Simulation summary

HSE06 run on ordered Mg0.5Cd1.5Ge in No. 224 (remark: doubtful: it includes the strain energy of another functional's geometry) finished: formation energy = -0.01 eV per atom
HSE06 run on LiAuS2 in C2/m, (100) surface, 6.7 Å film finished: computed minimum direct band gap = 2.208 eV
PBEsol run on Mg4Ta3MnN8 in No. 166, neutral vacancy on the magnesium sublattice (site 2 of 2), relative to the pure elements, supercell of 32 atoms finished: E_f = 2.48 eV
WC run on orthorhombic perovskite KNbO3, arsenic-for-oxygen substitution (6-fold site), 1 of 18 replaced finished: computed E_gap (HOMO-LUMO) = 0.084 eV
HSE06 run on PdNiF6 in No. 148, (10-10)-oriented surface, 5.7 Å thin film finished: maximum local spin moment = 1.813 μB
HISS run on TiCu2 in No. 227 finished: near-Fermi-level density of states (DOS, window half-width ≈ 0.4 eV) = 0.365 states/eV per atom, spin polarisation in the vicinity of the Fermi level = -4.16 %, maximum local spin moment = 1.797 μB
AM05 run on TiNi2Si3 in I4/mmm, (101) surface, 11.0 Å film finished: near-Fermi-level density of states (DOS, window half-width ≈ 0.2 eV) = 0.461 states/eV per atom
PBEsol run on RbVP2S7 in No. 5, antimony-for-sulfur substitution (site 2 of 4), 1 of 28 replaced finished: substitution energy = 1.95 eV
SCAN+rVV10 run on Pd2AgSe4 in No. 227, neutral vacancy on the selenium sublattice, relative to the pure elements, supercell of 56 atoms (remark: doubtful: it includes the strain energy of another functional's geometry) finished: E_f = 1.43 eV
AM05 run on Cu2ZnIn2Se2S3 in No. 8 (remark: doubtful: it includes the strain energy of another functional's geometry) finished: energy of mixing ΔE_mix (reference states: Cu2ZnIn2Se5 and Cu2ZnIn2S5, both in space group Cm) = 7.912 meV per atom
PBE0 run on LiOsCl6 in C2/m, neutral Cl-on-Li antisite, 32-atom cell finished: computed largest energy gap near the Fermi level = 2.549 eV, computed E_gap (HOMO-LUMO) = 2.549 eV, total spin moment per cell = 0.000 μB, maximum local spin moment = 1.853 μB
LDA run on TiCoGe in P63mc, (10-10) surface, 6.9 Å film finished: computed bandgap = 0.00 eV
N12 run on Nb2Cu in No. 129 finished: near-Fermi-level density of states (DOS, window half-width ≈ 0.2 eV) = 0.772 states/eV per atom
mBEEF run on Ca2Mg3Ir in P63/mmc, (10-10) surface, 10.2 Å film finished: near-Fermi-level density of states (DOS, window half-width ≈ 0.2 eV) = 0.630 states/eV per atom
HSE06 run on Ca2Rh3Zn in No. 166, neutral rhodium antisite on the zinc site, 24-site supercell finished: near-Fermi-level density of states (DOS, window half-width ≈ 0.4 eV) = 0.421 states/eV per atom
r2SCAN run on EuRu2As2, (101)-oriented film, roughly 8 Å in thickness, outermost As sites occupied by Si finished: net magnetic moment μ = 1.38 μB per atom